{"compound": "a-InGaZnO4 (low density, 5.24 g/cc)", "system": "metal with a share of the trapped electrons at an O vacancy holding one H (charge -1; with two electrons trapped on metals)", "method": "r2SCAN", "remark": "such values missed their lab check; a learned potential made the glass; some sites may ionize in a larger cell; most sites are probably less stable than at charge +1", "zinc-67 quadrupolar coupling magnitude C_Q averaged across 8 sites where the atom is zinc [MHz]": 22.4, "minimum magnitude of the ⁶⁷Zn quadrupolar coupling constant C_Q over 8 sites where that atom is Zn [MHz]": 9.0, "maximum magnitude of the ⁶⁷Zn quadrupolar coupling constant C_Q over 8 sites where that atom is Zn [MHz]": 46.0, "standard deviation (1σ) of the magnitude of the ⁶⁷Zn quadrupolar coupling constant C_Q over 8 Zn sites [MHz]": 12.8, "average magnitude of C_Q(⁷¹Ga) over 7 such Ga sites [MHz]": 22.0, "smallest magnitude of the ⁷¹Ga quadrupole coupling constant C_Q over 7 sites where the metal is Ga [MHz]": 8.0}